Calculated properties

ωB97M-V//ωB97X-D3(BJ) run on gaseous RuCp, name: (cyclopentadienyl)ruthenium (remark: not checked against measurements; a ground state's spin is unsure) finished: adiabatic electron affinity Eea = 0.48 eV, vertical detachment energy of the anion = 0.73 eV
r2SCAN-D4//ωB97X-D3(BJ) run on gaseous TiCp(OH)2, name: (cyclopentadienyl)dihydroxotitanium (remark: not checked against measurements; a ground state's spin is unsure) finished: adiabatic electron affinity Eea = -0.01 eV, vertical detachment energy of the anion = 0.60 eV
r2SCAN-D4//ωB97X-D3(BJ) run on gaseous SiI(NMe2)3, name: tris(dimethylamino)iodosilane (remark: not checked against measurements; the ion is at best metastable; a dipole-bound anion wouldn't show in this basis) finished: adiabatic electron affinity Eea = -0.06 eV
ωB97M-V//ωB97X-D3(BJ) run on gaseous CdH2, name: cadmium dihydride (remark: not checked against measurements; the ion is at best metastable) finished: adiabatic electron affinity Eea = -0.22 eV, vertical detachment energy of the anion = 0.24 eV
ωB97M-V//ωB97X-D3(BJ) run on gaseous Ru(C6H6)2, name: bis(benzene)ruthenium (remark: not checked against measurements; the ion is at best metastable; a dipole-bound anion wouldn't show in this basis) finished: adiabatic EA with rearrangement of the anion = -0.23 eV
ωB97M-V//ωB97X-D3(BJ) run on gaseous GaMe2(NEtMe), name: (ethylmethylamido)dimethylgallium (remark: not checked against measurements; the ion is at best metastable) finished: adiabatic electron affinity Eea = -0.23 eV, vertical detachment energy of the anion = 0.61 eV
CCSD(T)//ωB97X-D3(BJ) run on gaseous TiCpBr, name: bromo(cyclopentadienyl)titanium (remark: not checked against measurements; a ground state's spin is unsure) finished: adiabatic electron affinity Eea = 0.61 eV, vertical detachment energy of the anion = 0.65 eV
ωB97M-V//ωB97X-D3(BJ) run on gaseous CF3I, name: trifluoroiodomethane (remark: not checked against measurements) finished: adiabatic electron affinity Eea = 1.19 eV, vertical detachment energy of the anion = 2.84 eV
B2GP-PLYP-D3(BJ)//ωB97X-D3(BJ) run on gaseous CHF=CH, name: 2-fluorovinyl radical finished: adiabatic electron affinity Eea = 1.51 eV
ωB97M-V//ωB97X-D3(BJ) run on gaseous MoSF, name: fluorosulfidomolybdenum (remark: not checked against measurements; a ground state's spin is unsure) finished: adiabatic electron affinity Eea = 1.72 eV, vertical detachment energy of the anion = 1.94 eV
ωB97M-V//ωB97X-D3(BJ) run on gaseous AlMe2(iPr), name: isopropyldimethylaluminium (remark: not checked against measurements; the ion is at best metastable) finished: adiabatic electron affinity Eea = -0.07 eV, vertical detachment energy of the anion = 0.62 eV
r2SCAN-D4//ωB97X-D3(BJ) run on gaseous SiMeCl3, name: trichloro(methyl)silane (remark: this method's mean absolute error is over its lab check's limit) finished: adiabatic electron affinity Eea = 0.43 eV